Simulation summary

r2SCAN meta-GGA predicts that CsCl-type YbRh (remark: without LO-TO splitting) has a highest Γ-point phonon frequency of 135 cm-1.
r2SCAN+U gives Ni(VO)2(PO4)2 (#14) a maximum phonon frequency of 1221 cm-1, a maximum ωLO(Γ) of 1220 cm-1, an average phonon frequency ⟨ω⟩ of 485 cm-1, a first-moment Debye temperature of 930 K, a max. phononic bandgap width of 149 cm-1 and a zero-point vibrational energy (ZPVE) of 90.2 meV atom⁻¹.
r2SCAN meta-GGA predicts that AuGeP (C2) (remark: signs depend on the cell's orientation) has a piezoelectric coefficient d34 of 1.4 pC/N and a piezoelectric coefficient d36 of -3.8 pC/N.
r2SCAN meta-GGA gives Cs3NpO4(OH)2·3H2O (#15) a mass-specific isochoric heat capacity at 298 K of 0.414 kJ/(kg K).